Within r2SCAN on HSE06 geometries, a tungsten–fluorine defect pair (W_Hf–F_O) in hafnium zirconate [Pc] (polar orthorhombic phase, Hf and Zr in alternate (001) planes, charge +1, spin 1, on the O site with 2 Hf and 1 Zr at a mean 2.11 Å, about C1 symmetry, nucleus: O with 1 W at 2.07 Å, 2 Zr at 2.14 to 2.26 Å and 1 Hf at 2.24 Å, 2.07 Å from the atom with the most spin) is found to have a quadrupole coupling eQVzz/h of ¹⁷O of -2.57 MHz and a net spin on the atom (in its Voronoi cell) of 0.066 electrons.

A scandium–nitrogen defect pair (Sc_Zr–N_O) in monoclinic zirconium(IV) oxide [P2₁/c] (charge -1, spin 1/2, on the O site with 4 Zr at a mean 2.21 Å, about C1 symmetry, nucleus: O with 3 Zr at 2.15 to 2.28 Å and 1 Sc at 2.20 Å, 2.69 Å from the atom with the most spin) was studied in r2SCAN on HSE06 geometries (remark: this charge is never the stable one), where its quadrupole coupling eQVzz/h of ¹⁷O equals -1.02 MHz and its net spin on the atom (in its Voronoi cell) equals 0.039 electrons.